Simulation summary

We ran TM on orthorhombic Al3Cu2Pt3Ir in Pmm2, #25 (remark: doubtful: it includes the strain energy of another functional's geometry) and found that its ΔEf is -0.10 eV atom⁻¹.
When monoclinic Ti6C3N2 in C2/m, #12 is calculated with HSE06 (remark: doubtful: it includes the strain energy of another functional's geometry), the ΔEf is -1.39 eV atom⁻¹.
We ran rev-vdW-DF2 on monoclinic Pt2HfSe5Te in Cm, #8 and found that its ΔEf is -0.59 eV atom⁻¹.
When orthorhombic Fe4Sc2SiGeC2 in Amm2, #38 is calculated with r2SCAN+rVV10, the ΔEf is -0.32 eV atom⁻¹.
When RuCuZn2 in Fm-3m is calculated with RPA@r2SCAN, the ΔEf is -0.04 eV atom⁻¹.
When hexagonal CrTaGe in P-62m, #189 is calculated with PET-OMat-S (machine-learned potential), the ΔEf is -0.24 eV atom⁻¹.
When TiPt2Al in Fm-3m is calculated with RPA@PBEsol (remark: doubtful: it includes the strain energy of another functional's geometry), the ΔEf is -0.94 eV atom⁻¹.
When tetragonal CuAgCo5 in I4mm, #107 is calculated with PBEsol, the ΔEf is 0.21 eV atom⁻¹.
We ran PBEsol on tetragonal Al7MgCaSr in P-4m2, #115 and found that its ΔEf is -0.19 eV atom⁻¹.
When Ti6MgS2 in P-62m is calculated with PET-OMat-S (machine-learned potential), the ΔEf is -0.45 eV atom⁻¹.
We ran r²SCAN on tetragonal Zr2Ti2O in P4/mmm, #123 and found that its ΔEf is -1.19 eV atom⁻¹.
We ran WC on hexagonal GaPtMg in P-6m2, #187 (remark: doubtful: it includes the strain energy of another functional's geometry) and found that its ΔEf is -0.67 eV atom⁻¹.